Compound & Case & Method & Remark & log10 of the equilibrium fractional coverage by the intact molecule at 250 °C, ignoring reactions \\
\hline
amorphous Si$_{3}$N$_{4}$ with 4.3×10¹⁴ cm⁻² NH$_{2}$ and 4.3×10¹⁴ cm⁻² NH & tetrakis(dimethylamido)hafnium adsorbed on a full inhibitor layer of pinacolborane (bound by HBpin + H* → BC6H12O2* + H2; 1.7 per nm²), 1.16 nm² cell, gas at 10 Pa & transition-state theory on r2SCAN+rVV10 & not checked against measurements; one patch of a glass that a learned potential made; the slab has a lower form; with estimated vibrations & -7.8 \\
Si(100)-(2×1), with one OH and one H on each dimer, and every OH on the same side of the row & tetrakis(dimethylamido)hafnium adsorbed on a full inhibitor layer of (dimethylamino)trimethylsilane (bound by SiMe3(NMe2) + H* → SiC3H9* + C2H7N; 3.4 per nm²), less one molecule per cell,, 1.18 nm² cell, gas at 10 Pa & transition-state theory on ωB97M-V//r2SCAN+rVV10 & not checked against measurements; with estimated vibrations & -7.1 \\